Simulation summary

| crystal | symmetry | system | method | remark | result | experimental value |
|---|---|---|---|---|---|---|
| tetragonal IrAlO4 | I41md | - | MACE-MPA-0 (machine-learned potential) | - | lowest zone-center optical phonon frequency (negative if imaginary) 137.4 1/cm | - |
| Co | Pm-3n | - | PBEsol | - | bulk modulus K 234 GPa | Co (hcp, P63/mmc): bulk modulus = 186 GPa |
| rhombohedral BaSrLa2CoTe2O12 | R3 | - | r2SCAN | - | ΔH_f -2.42 eV per atom | - |
| Ge3SnSeTe3 | R3m | - | MACE-MPA-0 (machine-learned potential) | - | Voigt–Reuss–Hill shear modulus 13.87 GPa; E_Hill 36.14 GPa; C11 68.16 GPa; C12 21.04 GPa; C13 21.97 GPa; C33 30.43 GPa | - |
| orthorhombic ordered Mg0.25Hg0.75Se0.5Te0.5 | Cmm2 | - | PET-MAD-S 1.6 (machine-learned potential) | - | bulk modulus K 42 GPa | - |
| tetragonal HgSnBi2 | P4/mmm | - | PET-OMat-S (machine-learned potential) | - | energy relative to the Fm-3m ordering 17.35 meV atom⁻¹ | - |
| orthorhombic Hf2TiCrN4 | Pmm2 | +1.6% biaxial strain in (100), no Poisson relaxation | r2SCAN | - | near-Fermi-level density of states (DOS, window half-width ≈ 0.2 eV) 0.369 states/eV per atom; spin polarisation of the electronic states near the Fermi level -3.24 %; largest on-site spin moment 2.824 Bohr magnetons | - |
| tetragonal Ca2TlGaN2 | P4mm | - | SG4 | doubtful: the k-mesh, or the interpolation on it, may be too coarse | near-Fermi-level density of states (DOS, window half-width ≈ 0.2 eV) 0.133 states/eV per atom | - |
| hexagonal YAuO2 | P63/mmc | +1% biaxial strain in (0001), no Poisson relaxation | PBEsol | without LO-TO splitting | highest-frequency Γ mode without LO–TO splitting 671 1/cm | - |
| rhombohedral ordered Mg0.8Hg0.2S | R-3m | - | r2SCAN | - | crystal density 4.151 g/cm^3; average nearest-neighbor distance 2.621 Å; unit cell dimension a 3.723 Å; lattice parameter c 45.80 Å; average distance from the Mg site to its 6 nearest neighbors 2.611 Å | - |
| cubic Cs2LiRhF6 | Fm-3m | - | r2SCAN | - | volume per atom 15.6 Å^3/atom | - |
| monoclinic HfPd3Si4 | Pm | - | SOGGA | - | near-Fermi-level density of states (DOS, window half-width ≈ 0.2 eV) 0.338 states/eV per atom | - |